DFT results

Calculations on the Ge_Zr–Ta_Zr pair in monoclinic zirconium dioxide (No. 14) (charge 0, spin 1/2, about C1 symmetry, nucleus: O with 1 Ge at 1.84 Å and 2 Zr at 2.12 to 2.16 Å, 1.84 Å from the atom with the most spin) with r²SCAN on HSE06 geometries (remark: this charge is never the stable one; in a test radical the isotropic part was over 25% off the all-electron value) yield an isotropic ¹⁷O hyperfine constant A_iso of -66.5 MHz and an anisotropic ¹⁷O hyperfine coupling constant b (A∥ = a + 2b) of -13.1 MHz.

With PBEsol on HSE06 geometries, we obtain for F on O's site next to Y on Hf's site in HfZrO4 (Pc) (polar orthorhombic phase, Hf and Zr in alternate (001) planes, charge +1, spin 1/2, on the O site with 2 Hf and 1 Zr at a mean 2.11 Å, about C1 symmetry, nucleus: O with 2 Zr at 2.05 to 2.35 Å, 1 Hf at 2.14 Å and 1 O at 2.35 Å, 2.35 Å from the atom with the most spin) (remark: a lower, rearranged state exists) an isotropic ¹⁷O hyperfine constant A_iso of -22.6 MHz, an anisotropic ¹⁷O hyperfine coupling constant b (A∥ = a + 2b) of -47.3 MHz, a ¹⁷O CQ of -4.57 MHz and an atomic spin population (Voronoi partitioning) of 0.307 electrons.